HSE06-D3(BJ)//r2SCAN+rVV10 gives the reaction Ru(cymene)(chd·H)* + H2 → RuH(cymene)* + chd·H2 on a-HfO<sub>2</sub> (6.7 OH nm⁻²) bearing O-Ru(cymene)(chd·H)* from O-H* + Ru(cymene)(chd) → O-Ru(cymene)(chd·H)* (1.19 nm² cell) (remark: not checked against measurements; one patch of a glass that a learned potential made) a reaction energy from the separated reactants to the adsorbed products of 0.91 eV, a ΔE<sub>r</sub> for non-interacting reactants going to non-interacting products of 1.39 eV and an E<sub>des</sub> of the gaseous product of 0.48 eV.
rev-vdW-DF2//r2SCAN+rVV10 gives the reaction [C2H2N3]* + Mo(CO)6 → [C2H2N3]Mo(CO)5* + CO at a full inhibitor layer of 1,2,4-triazole (bound by triazole → C2H2N3* + ½ H2; 5.6 per nm²) on TiN (100), bare (1.78 nm² cell) (remark: not checked against measurements) a reaction energy from the separated reactants to the adsorbed products of -0.11 eV and a ΔE<sub>r</sub> for non-interacting reactants going to non-interacting products of 0.11 eV.